Computed values

Cd3Hg5O8 (P1)
functional: HSE06+D3(BJ)
calculated energy gap: 1.58 eV

Mg6ZnGa (#12), Mg_Zn^0, calculated in a cell of 32 atoms
functional: r²SCAN
electronic DOS in a window of about ±0.4 eV centered on the Fermi energy: 0.360 states/eV per atom

Hf2Ti2SnS10 (C2/m)
functional: rVV10
volume: 21.8 Å³ per atom

Bi2Te3, V_Bi^0 (5-fold site) in a sheet, calculated in a cell of 30 atoms
functional: GGA-PBEsol
remark: doubtful
calculated maximum bandgap in the neighbourhood of the Fermi energy: 0.421 eV

ScZr2Zn6, film, in (10-10) orientation,, ~13 Å thick ({11-20} of the parent hexagonal lattice), outermost Zn replaced by Li
functional: HSE06
calculated energy gap: 0.00 eV

CsLaTe2 (11-20) surface (#160), 4.7 Å thick layer
functional: HSE06
E_vac − E_VBM: 5.31 eV

LaGd5PtMg2 (Amm2)
functional: PET-OMat-S (machine-learned potential)
θD^el: 163.4 K

TaCo2Ni (P4/mmm), neutral Ni vacancy, 32-atom cell, from the pure elements
functional: r²SCAN
E_form: 2.55 eV

ordered KSbS0.5Te0.5Se (#1)
functional: r²SCAN
average electron effective mass: 0.32 m_0

Y2SnS (#141)
functional: PET-OMAD-S (machine-learned potential)
enthalpy of formation: -1.41 eV/atom

Zn2Ge3O8, film, in (100) orientation,, ca. 10 Å thick, in the ordered crystal's own setting
functional: LDA
electron affinity χ: 4.51 eV

Hf5Te4 (#87)
functional: PET-MAD-S 1.6 (machine-learned potential)
volume: 24.2 Å³ per atom

Ca2Pd3AgSb4 (#21), Li_Pd (5-fold site), 1-in-9 replacement
functional: PET-OMat-S (machine-learned potential)
substitution energy E_sub: 0.38 eV

Ag2ZnF5 (001) surface (#63), 15.9 Å thick layer
functional: GGA-PBEsol
work function: 6.81 eV

Mo3VSeTe7 (#156), As_Te (site 6 of 7), 1-in-21 replacement
functional: TM
remark: doubtful: it includes the strain energy of another functional's geometry
substitution energy E_sub: 0.77 eV

Ca2Pd2Si (#43), Hf_Ca, 1-in-12 replacement
functional: r²SCAN
length of lattice vector a: 9.823 Å
cell parameter along the b axis: 15.19 Å
lattice constant c: 5.539 Å
⟨d⟩ from the doped site to its 15 NNs: 3.259 Å
lattice volume change on a per-atom basis: -1.683 %